compound & case & method & remark & result & lab value \\
\hline
anatase-type SnO2 & - & HSE06 on r2SCAN+rVV10 geometries & - & computed band gap Eg 3.5 eV & SnO2 (tetragonal): band gap = 3.6 eV (bulk value) \\
(100) 180° domain wall in orthorhombic Pca21 ZrO2 & with the tetragonal pattern reversed and the polar layers in register, strained across the polar axis by 0% along a and +1.5% along b & HSE06 on r2SCAN+rVV10 geometries & not checked against measurements & computed band gap Eg (of a single domain, on the supercell's k-mesh) 5.5 eV; computed band gap Eg (with the walls, on the supercell's k-mesh) 5.2 eV; valence band edge relative to the single-domain value 0.18 eV; ΔEc relative to a single domain -0.11 eV & - \\
fluorinated (-111)-oriented slab of monoclinic ZrO2 with 18.0 × 10¹⁴ fluorine atoms per cm² & reaction Zr* + 4 F* + 2 H(Me2amd)(g) → Zr vacancy + ZrF2(Me2amd)2(g) + 2 HF(g) (Me2amd = N,N'-dimethylacetamidinate) at a top Zr atom (originally bonded to already come out onto the surface, 6.4 Å from its site, and has 6 F), restructured surface, 1.33 nm² supercell & HSE06-D3(BJ)//r2SCAN+rVV10 & r2SCAN+rVV10 missed its lab check on which materials etch; the surface has many rebuilt forms, and lower ones may exist; the surface is metastable, as it has a lower form & overall energy of reaction per atom etched 3.16 eV & - \\
two-atom system of uncharged V and Cr in free space & lowest-energy state found, with respect to the isolated atoms & scalar-relativistic ωB97M-V & not checked against measurements & pair potential V(r) at r = 1.1 Å 26.42 eV; pair potential V(r) at r = 1.2 Å 13.49 eV; pair potential V(r) at r = 1.3 Å 6.406 eV; pair potential V(r) at r = 1.4 Å 3.030 eV; pair potential V(r) at r = 1.5 Å 1.494 eV; pair potential V(r) at r = 1.6 Å 0.525 eV & - \\